Simulation summary

Formula & Space group & System & Functional & Result \\
\hline
Ni3Al7 & Im-3m & - & MACE-MPA-0 (machine-learned potential) & formation enthalpy -0.4 eV per atom \\
α-lithium aluminum oxide & - & (0001) biaxial strain, ε = -0.75% & MACE-MPA-0 (machine-learned potential) & energy relative to the unstrained structure 1.540 meV/atom; mean in-plane stress (negative in compression) -4.013 GPa \\
Sn4STe3 & Pm & - & DFT (PBE) & cell volume per atom 32 Å³/atom \\
CaSrZr2O6 & Cmmm & - & WC & cell volume per atom 13 Å³/atom \\